Simulation summary

1. ordered AlSb0.25As0.75 [P-43m]: revPBE (remark: doubtful: it includes the strain energy of another functional's geometry) energy of mixing from AlSb and AlAs in the F-43m structure 28.21 meV/atom
2. ordered AlSb0.5As0.5 [P-4m2]: r2SCAN energy of mixing from AlSb and AlAs in the F-43m structure 39.86 meV/atom
3. Al4Sb3As [P-43m]: HSE06 (remark: doubtful: it includes the strain energy of another functional's geometry) energy of mixing from AlSb and AlAs in the F-43m structure 27.95 meV/atom